Crystal, System, Functional, Remark, Intrinsic-atomic-orbital (IAO) charge of Hf (ground state) [e]
amorphous SiO2 capped with amorphous HfO2, Hf atom (bonded to 7 O at 2.06 to 2.33 Å; 3.3 Å into the amorphous HfO2 from the interface) in a stack, HSE06, one small model of the interface, 1.60
o-phase Hf0.5Zr0.5O2(100) on an amorphous SiO2 layer, Hf atom (bonded to 7 O at 2.04 to 2.28 Å; 2.5 Å from the defect's centre; 1.4 Å into the orthorhombic Hf0.5Zr0.5O2 from the interface) at an O vacancy (charge 0; 0.7 Å into the amorphous SiO2 from the interface) in a stack, HSE06, one small model of the interface; the alloy is an ordered stand-in; atoms move off their sites, 1.59